Computed values

[r2SCAN+rVV10] Ga1 Ni5 Se8 (space group I-4m2), phosphorus on the selenium site (next to 1 Ga and 3 Ni), substituted fraction x = 1/16 (remark: doubtful: it includes the strain energy of another functional's geometry): substitution energy = 0.33 eV
[HSE06] Cs3HSe2O8 phase III, rubidium on the cesium site (9-fold site), substituted fraction x = 1/6 (remark: doubtful: the cells may differ in a second way, such as a distortion that only some of them made, so their differences needn't come from the stated change): substitution energy = 0.08 eV
[r2SCAN+D3(BJ)+SOC] Sb2 Se2 Te1 (space group R3m), sulfur on the tellurium site, substituted fraction x = 1/7 (remark: doubtful: it includes the strain energy of another functional's geometry): substitution energy = -0.18 eV
[PET-OMat-S (machine-learned potential)] Hf3 Sb1 (space group P1), bismuth on the antimony site, substituted fraction x = 1/8: substitution energy = 1.18 eV
[r²SCAN] V4CrMn3 (space group P4/mmm), W substituting for Cr, 1 in 4: substitution energy = 0.31 eV
[HSE06] Al2 Ru3 Ta1 (space group P4/mmm), zirconium on the tantalum site, substituted fraction x = 1/4: substitution energy = 0.33 eV
[HSE06] Mg4Pt2Ag (space group R-3m), Ni substituting for Ag, 1 in 4 (remark: doubtful: it includes the strain energy of another functional's geometry): substitution energy = 0.34 eV
[optB88-vdW] Hf3 Te2 (space group I4/mmm), tin on the hafnium site (10-fold site), substituted fraction x = 1/15 (remark: doubtful: it includes the strain energy of another functional's geometry): substitution energy = 1.21 eV
[PET-OMAD-S+D3(BJ) (machine-learned potential)] Cd4 Mg1 S2 Se3 (space group Cm), phosphorus on the sulfur site (next to 4 Cd), substituted fraction x = 1/6: substitution energy = 2.24 eV
[HSE06] Al4 Fe1 Y1 (space group Pmma), titanium on the yttrium site, substituted fraction x = 1/4 (remark: doubtful: it includes the strain energy of another functional's geometry): substitution energy = 1.49 eV
[r²SCAN] niobium gallium carbide MAX phase, zirconium on the niobium site, substituted fraction x = 1/16: substitution energy = -0.47 eV
[r2SCAN+SOC] Pt2 Sn2 Zn3 (space group P6_3/mmc), indium on the zinc site (9-fold site), substituted fraction x = 1/18 (remark: doubtful: it includes the strain energy of another functional's geometry): substitution energy = 0.46 eV